{"formula": "TiTaN2", "sg": "I4_1/amd, tetragonal", "case": "bound O–vacancy pair, with the vacancy on the Ta site,, O next to 1 Ti and 2 Ta and 3 N, one Ti atom moved from its own site to a site of Ta, including the vacancy's formation, O taken from H2O with release of H2, removed Ta referred to the pure element", "xc": "RPBE on rescaled r2SCAN geometries", "remark": "not checked against measurements; the real crystal is probably full of vacancies, unlike this ideal one", "solution energy (without zero-point energy) [eV]": 2.41, "solution energy (with zero-point energy from r2SCAN) [eV]": 2.23}
{"formula": "Ga_i in amorphous Hf41Si11N48", "case": "starting positions at the largest voids, after relaxation, mean over sites", "xc": "PBEsol on r2SCAN geometries", "remark": "not checked against measurements; a learned potential made the glass", "solution energy (against bulk Ga) [eV]": 0.67}